Calculated properties

the aqueous oxidation of the Si-H bond of Si(NH2)3-H (a cluster model of hydrogen-rich nitride or polysilazane) by H2O2, 3 further explicit waters, etchant at 1 mol/L, multistep oxidation | ωB97M-V/SMD//B3LYP-D4 (remark: this method missed its lab check; probably too high, as this functional overestimates saddles with a long O-O bond) | electronic energy of the fifth transition state relative to the separated reactants (H-O forms, Si-H breaks, O-O breaks and H transfer) -33.2 kJ/mol
aqueous-phase Si–N bond breaking by HF in silicon nitride modeled by the Si(NH2)2F-NHSiH3 cluster, 4 added explicit waters, c(etchant) = 1 mol/L, along the associative path | ωB97M-V/SMD//B3LYP-D4 (remark: this method missed its lab check; a structure keeps a stray imaginary mode; the vibrations don't confirm a saddle) | electronic energy of the fifth transition state relative to the separated reactants (H transfer) -109.2 kJ/mol